Computed values

BiNd2O2 [I4/mmm, No. 139] | r²SCAN | width of hyperbolic range 1.79 eV | mean interband ε2 from 800 to 2500 nm 1.1
CuPd2P [Pnma, No. 62] | r²SCAN | width of hyperbolic range 0.00 eV | mean interband ε2 from 800 to 2500 nm 35
CuLaGe3 [Cmmm, No. 65] | r²SCAN | width of hyperbolic range 0.00 eV | mean interband ε2 from 800 to 2500 nm 41
Zn2CuMg2 [Pmmn, No. 59] | r²SCAN | width of hyperbolic range 0.00 eV | mean interband ε2 from 800 to 2500 nm 46
Zn2Ag9Sc3 [Immm, No. 71] | r²SCAN | width of hyperbolic range 0.00 eV | mean interband ε2 from 800 to 2500 nm 44
Sn3Sr [R-3m, No. 166] | r²SCAN | width of hyperbolic range 0.00 eV | mean interband ε2 from 800 to 2500 nm 59
In4Zn2Ca3 [C2/m, No. 12] | r²SCAN | width of hyperbolic range 0.00 eV | mean interband ε2 from 800 to 2500 nm 27
In2Rh2Ba [C2/m, No. 12] | r²SCAN | width of hyperbolic range 0.00 eV | mean interband ε2 from 800 to 2500 nm 41